Calculated properties

| Compound | Symmetry | Theory | Root-mean-square displacement of Ge along one axis at 0 K [angstrom] | Root-mean-square displacement of Si along one axis at 0 K [angstrom] |
|---|---|---|---|---|
| ordered Ge₀.₇₅Si₀.₂₅ | P4̄m2 | r2SCAN meta-GGA | 0.040 | 0.048 |